First-principles data

When the N self-interstitial in β-trisilicon tetranitride in P63/m (charge state -2, total spin 1/2, approximate point group C1) is calculated with r2SCAN on HSE06 geometries (remark: this charge is never the stable one), the total net spin on nitrogen atoms is 1.00 electrons and the total net spin on silicon atoms is 0.00 electrons.